{"formula": "Mg2LaSmCu4", "sg": "P-6m2", "case": "superlattice period 1 + 1", "xc": "SevenNet-0 (machine-learned potential)", "Debye temperature (elastic) [K]": 241.3}
{"formula": "MoPt2Pd2", "sg": "C2/m", "xc": "MACE-MPA-0 (machine-learned potential)", "Debye temperature (elastic) [K]": 342.0}
{"formula": "ScAlTe2", "sg": "P-6m2", "case": "2 + 2 superlattice", "xc": "PET-OMat-S (machine-learned potential)", "Debye temperature (elastic) [K]": 252.6}
{"formula": "Zr2Co2Pd", "sg": "Immm", "xc": "PET-OMat-S (machine-learned potential)", "Debye temperature (elastic) [K]": 267.3}
{"formula": "Y4CdAuZn2", "sg": "Pmm2", "case": "superlattice period 1 + 1", "xc": "MACE-MPA-0 (machine-learned potential)", "Debye temperature (elastic) [K]": 240.7}
{"formula": "BaSrCaIn2Sb4", "sg": "Cm", "case": "superlattice period 1 + 1", "xc": "MACE-MPA-0 (machine-learned potential)", "Debye temperature (elastic) [K]": 151.8}
{"formula": "Ag2Sb2TeSe", "sg": "Pmc21", "case": "superlattice period 1 + 1", "xc": "PET-OMat-S (machine-learned potential)", "Debye temperature (elastic) [K]": 136.0}
{"formula": "LiAuS", "sg": "Cmcm", "xc": "PET-OMAD-S (machine-learned potential)", "Debye temperature (elastic) [K]": 155.3}
{"formula": "Co2HfSiGe", "sg": "I4mm", "case": "1 + 1 superlattice", "xc": "MACE-MPA-0 (machine-learned potential)", "Debye temperature (elastic) [K]": 402.8}
{"formula": "RbKH2S2O6", "sg": "P1", "case": "superlattice period 1 + 1", "xc": "MACE-MPA-0+D3(BJ) (machine-learned potential)", "Debye temperature (elastic) [K]": 282.3}
{"formula": "SrCo2Ga", "sg": "Pmmn", "xc": "MACE-MPA-0 (machine-learned potential)", "Debye temperature (elastic) [K]": 235.1}
{"formula": "Mg2Sn2SbPAs2", "sg": "P1", "case": "superlattice period 1 + 1", "xc": "PET-MAD-S 1.6+D3(BJ) (machine-learned potential)", "Debye temperature (elastic) [K]": 245.4}